First-principles data

Crystal; Case; Method; Remark; ¹⁷O QCC (C_Q) [MHz]
non-crystalline In–Ga–Zn oxide with [In]:[Ga]:[Zn] = 1:4:1; O atom (bonded to 1 In, 2 Ga and 1 Zn at 1.87 to 2.18 Å), undefected host, quenched structure no. 7; LAK on r²SCAN geometries; "such values missed their lab check; a learned potential made the glass"; -2.06